We ran HSE06 hybrid DFT on a neutral Sb vacancy in Ge2SbS3 (space group P-1) (36-atom cell) and found that its electronic density of states near the Fermi level (within about 0.4 eV) is 0.167 states/eV per atom.
When a neutral Si vacancy (10-fold site) in Mn6B2Si (space group Immm) (36-atom cell) is calculated with PBEsol+DMFT, the maximum long-time d-shell magnetic moment in the paramagnetic phase is 1.667 μ_B and the largest unscreened (instantaneous) d-shell local moment is 2.488 μ_B.
We ran r2SCAN meta-GGA on ZnAgMg$_{2}$Ba (space group I4mm) and found that its a is 4.608 Å and its unit-cell edge length c is 12.38 Å.
When AlIn$_{4}$P$_{4}$Sb (space group I-4m2) is calculated with HSEsol+SOC, the calculated band gap is 0.82 eV.
When the (110) surface of Sc5Pd4Zn (space group P4/mmm) (6.9 Å film) is calculated with optPBE-vdW, the electronic density of states near the Fermi level (within about 0.2 eV) is 0.841 states/eV per atom.
When bismuth on a lattice site in aluminium (space group I4/mmm) (1 of 36 replaced) is calculated with HSE06 hybrid DFT, the electronic density of states near the Fermi level (within about 0.4 eV) is 0.352 states/eV per atom.
We ran HSE06 hybrid DFT on NiRb$_{2}$Sb$_{2}$ (space group Cmcm) and found that its calculated band gap is 1.25 eV.
When a manganese-on-molybdenum substitution in MoTa$_{2}$ (space group P4/nmm) (1 of 8 replaced) is calculated with r2SCAN meta-GGA, the a is 3.217 Å, the unit-cell edge length c is 9.868 Å, the avg. dopant–NN distance (14 neighbors) is 2.941 Å and the volumetric strain based on volume per atom is -1.117 %.
When InAlSc$_{4}$Si$_{4}$ (space group P4/m) is calculated with r2SCAN meta-GGA, the calculated band gap is 0.00 eV.
When Co$_{9}$NbTa$_{2}$ (space group R-3m) is calculated with HSEsol, the electronic density of states near the Fermi level (within about 0.4 eV) is 0.429 states/eV per atom.
When Ca2PdZn4Si3 (space group P-4m2) is calculated with r2SCAN meta-GGA, the a is 4.074 Å and the unit-cell edge length c is 10.68 Å.
We ran TM on a neutral palladium-site vacancy (next to 3 Mg, 7 Pd and 2 Sb) in Pd$_{4}$MgSb (space group C2/m) (36 atoms/cell) and found that its electronic density of states near the Fermi level (within about 0.4 eV) is 0.389 states/eV per atom.
We ran r2SCAN+rVV10 on neutral ruthenium on the niobium site in Ru$_{2}$MnNb (space group P4/mmm) (32-atom simulation cell, with respect to the elemental phases) and found that its E$_{form}$ is 2.50 eV.
When the (10-10) surface of Co3Pd (space group P63/mmc) (8.9 Å film) is calculated with r2SCAN meta-GGA, the surface energy per unit area is 1.92 J/m^2.
When LaCu$_{4}$Sb$_{3}$O$_{4}$S$_{2}$Se$_{2}$ (space group I4mm) is calculated with SevenNet-l3i5+D3(BJ) (machine-learned potential), the mean atomic volume is 15.9 Å3/atom.
When a two-dimensional structure of germanous oxide (space group Pmn2$_{1}$) (1-layer) is calculated with DFT-LDA, the electron affinity is 3.25 eV.
We ran optB86b-vdW on the Al$_{2}$InN$_{3}$ (1 0 0) surface (space group Imm2) (9.6 Å thick film) and found that its electron affinity is 4.13 eV.
We ran r2SCAN meta-GGA on the Cd$_{3}$MgS$_{3}$Se (0 1 0) surface (space group Cm) (6.2 Å thick film) and found that its ionization potential (IP) is 6.16 eV.
When Sn$_{4}$Co$_{2}$Rh$_{2}$SrBa (space group Imma) is calculated with r2SCAN+rVV10, the electronic density of states near the Fermi level (within about 0.4 eV) is 0.759 states/eV per atom and the energy relative to the composition-weighted average of BaRhCoSn$_{2}$ and SrRhCoSn$_{2}$ in their P4/nmm forms is 2.633 meV/atom.
We ran HSE06 hybrid DFT on Zn$_{2}$Mg$_{2}$TeSe$_{3}$ (space group Cm) and found that its calculated band gap is 1.91 eV.
We ran HSE06 hybrid DFT on Zn$_{5}$Cd$_{2}$BeTe$_{8}$ (space group R3m) and found that its calculated largest eigenvalue gap in the neighborhood of the Fermi level is 1.893 eV and its calculated energy separation between the highest filled and lowest empty states is 1.893 eV.
We ran GGA-PBEsol on a tin-on-tungsten substitution in trirutile V$_{2}$WO$_{6}$ (1 of 4 replaced) and found that its substitution energy is 1.48 eV.
When Na substituting for Hf in HfSiO4 (space group I41/amd) (25% Na) is calculated with PBEsol+SOC, the total spin moment m$_{s}$ of the cell is 2.999 μ_B, the largest local magnetic moment (spin contribution) is 0.415 μ_B and the maximum absolute local orbital moment is 0.003 μ_B.
When a neutral indium-site vacancy (next to 4 P) in Ga$_{3}$In$_{5}$P$_{6}$Sb$_{2}$ (space group Fmm2) (32 atoms/cell) is calculated with HSE06 hybrid DFT (remark: doubtful), the total spin moment m$_{s}$ of the cell is 0.250 μ_B and the largest local magnetic moment (spin contribution) is 0.127 μ_B.